Simulation summary

Formula & Symmetry & System & Functional & Cubic anharmonicity of the forces at classical thermal amplitudes as a percentage of the harmonic term & 100 × τ$_{4ph}$⁻¹/τ$_{total}$⁻¹ for heat-carrying modes & Wigner coherence term as a percentage of total κ$_{L}$ \\
\hline
PdP$_{2}$ & Pa$\bar{3}$ & 600 K & r²SCAN & 17 & 5 & 1 \\